First-principles data

Q: What does HSE06-D3(BJ)//r2SCAN+rVV10 give for the reaction [CH3O3S]* + MoCl5 → Cl* + [CH3O3S]MoCl4 at a full inhibitor layer of methanesulfonic acid (bound by MeSO3H + OH* → CH3SO3* + H2O; 3.6 per nm²) on a-Al2O3 slab with 7.2 surface OH per nm² (1.11 nm² surface unit cell) (remark: not checked against measurements; in the adsorbed product the ligand only bridges to the surface; one patch of a glass that a learned potential made; the slab has a lower form)?
A: The reaction energy (from the separated reactants to the adsorbed products) is -0.79 eV.

Task: estimate the RPBE//r2SCAN+rVV10 result for the reaction RuCp2 → C10H9Ru* + H* (by C-H scission; RuCp2 = bis(cyclopentadienyl)ruthenium) on clean ruthenium (0001) surface (1.01 nm² surface unit cell) (remark: not checked against measurements).
Answer: reaction energy (from the separated reactants to the adsorbed products) 0.22 eV

Q: What does HSE06 on r2SCAN geometries give for an O atom (bonded to 3 In; 2.98 Å from the defect) at an O vacancy holding one H (charge -1; as H on metal; the missing O was bonded to 3 In; nearest metals In at 2.0 Å, In at 2.6 Å, In at 2.9 Å, Zn at 3.1 Å and In at 3.6 Å) in low-density a-InGaZnO4 (ρ = 4.75 g/cm³) (remark: such values missed their lab check; a learned potential made the glass; metals trap two of the electrons, and in HSE06 such forms are almost never as stable as charge +1)?
A: The quadrupole coupling C_Q of ¹⁷O is 4.54 MHz.

Q: What does DD-PBE0 on HSE06 geometries give for an iron-for-hafnium substitution in monoclinic hafnia (charge -2, spin 2, about C1 symmetry, nucleus: Fe with 6 O at 2.09 to 2.32 Å, part of the defect and with the most spin) (remark: transition-metal guests' couplings missed their lab check; the orbital term is left out, and may be large)?
A: The isotropic ⁵⁷Fe hyperfine coupling a is -21.9 MHz and the axial ⁵⁷Fe hyperfine coupling b (A∥ = a + 2b) is 5.73 MHz.

Task: estimate the DFT (r2SCAN) result for a hafnium substitutional in diamond cubic silicon (remark: may be far off, from a poor partition).
Answer: Bader charge of the Hf atom (defect charge +2) 1.49 e, Bader charge of the Hf atom (defect charge +1) 1.45 e and Bader charge of the Hf atom (defect charge 0) 1.42 e

Q: What does PBEsol + Boltzmann transport give for fcc Al(111) capped with a thin melt-quenched SiO2 layer (layer areal density 38 atoms/nm², average of 2 samples, 111 Å² in-plane cell) (remark: the same calculation in r2SCAN missed its lab check; a learned potential made the layer)?
A: The diffuseness 1 - p of electron scattering (share of drift momentum lost, 0 if specular) is 0.896 and the added resistivity times thickness per surface of a thick film is 8.00 μΩ cm nm.

Task: estimate the r2SCAN-D4//ωB97X-D3(BJ) result for gaseous Ni(C2H4)(CO)3 (name: tricarbonyl(ethylene)nickel) (remark: not checked against measurements).
Answer: adiabatic electron affinity (the anion is in loosely held pieces) 0.71 eV and anion vertical detachment energy (the anion is in loosely held pieces) 1.56 eV

Task: estimate the DFT (r2SCAN) result for carbon at an interstitial site in zinc blende boron arsenide.
Answer: Bader charge of the C atom (defect charge +1) -1.59 e, Bader charge of the C atom (defect charge 0) -1.85 e and Bader charge of the C atom (defect charge -1) -1.91 e

Q: What does CCSD(T)//PBE0-D3(BJ) give for the gas-phase reaction SnMe3(NEt2) → SnMe3 + NEt2 (remark: not checked against measurements)?
A: The bond dissociation enthalpy at 298 K is 273.0 kJ/mol.

Task: estimate the r2SCAN+rVV10 result for Ca and Si co-doped wurtzite AlN (12.5% and 12.5% of cation sites, respectively) (cell and ions relaxed to zero stress, one Al36Ca6Si6N48 SQS cell, single ferroelectric domain) (remark: this method missed its lab check).
Answer: piezoelectric constant d33 6.2 pm/V, piezoelectric constant d31 -2.6 pm/V, piezoelectric constant d15 -3.7 pm/V and piezoelectric constant d33,f of a clamped film (along c) 4.45 pm/V

Q: What does r2SCAN-D4//ωB97X-D3(BJ) give for the gas-phase dissociative electron attachment e⁻ + InMe(SiMe3) → In(SiMe3) + CH3⁻ (remark: not checked against measurements)?
A: The thermochemical threshold energy at 0 K is 1.56 eV.

Q: What does r2SCAN+rVV10 give for aniline adsorbed on α-cristobalite SiO2(101) slab terminated with NH2 at 4.9 groups/nm² (1.63 nm² surface unit cell) (remark: the slab has a lower form; the surface is metastable, as it has a lower form)?
A: The change in the cell's dipole moment on adsorption (positive if its positive end points outward) is -0.39 e Å, the zero-point correction to the adsorption energy is 0.04 eV and the harmonic entropy of adsorption (250 °C, 1 bar) is -169 J/(mol K).